Simulation summary

HSE06+D3(BJ) run on CdVBr4 (C2/m), parallel spin alignment finished: net spin moment = 0.50 Bohr magnetons per atom
HSE run on CaMn2O5 (Pmmn) (remark: not the ground state) finished: net spin moment = 0.75 Bohr magnetons per atom
r²SCANh run on FeGa2BiO6 (R3) (remark: not the ground state) finished: net spin moment = 0.50 Bohr magnetons per atom
r²SCAN+rVV10 run on RhCo (Pnma), same cell size and shape as CoNi finished: net spin moment = 1.12 Bohr magnetons per atom
HSE run on Ba2PrRuO6 (I4/mmm) finished: net spin moment = 0.30 Bohr magnetons per atom
HSE run on RhCoPtAl (Pmmm), spins parallel (remark: doubtful) finished: net spin moment = 0.65 Bohr magnetons per atom
LDA run on MnN2Se2 (C2/m), spins 120° spiral finished: net spin moment = 0.00 Bohr magnetons per atom
GGA-PBEsol run on Mn4SSe3 (Amm2), same cell size and shape as Zn4SSe3 finished: net spin moment = 2.24 Bohr magnetons per atom
GGA-PBEsol run on GaV3C (Pm-3m), same cell size and shape as Ti3GaC finished: net spin moment = 0.40 Bohr magnetons per atom
HSEsol run on TaSn2VO8 (Immm) finished: net spin moment = 0.17 Bohr magnetons per atom
GGA-PBEsol run on Sn2Co4LuLa3 (Amm2), P = 1.5 GPa finished: net spin moment = 0.11 Bohr magnetons per atom
HSE run on Rh3Ag2Co2 (Cm), same cell size and shape as Co2Ag2Cu3 finished: net spin moment = 1.01 Bohr magnetons per atom
v2-sregTM run on Ni2PdPtFe2 (P4/mmm) finished: net spin moment = 1.28 Bohr magnetons per atom
GGA-PBEsol run on Mg4MnCd3S4Te4 (Cm), +3% uniaxial strain along [010] finished: net spin moment = 0.31 Bohr magnetons per atom
r²SCAN run on MgCr2Pd9 (I4/mmm) (remark: not the ground state) finished: net spin moment = 0.54 Bohr magnetons per atom
PBEsol+SOC run on Zn4Co3 (R-3m) finished: net spin moment = 0.53 Bohr magnetons per atom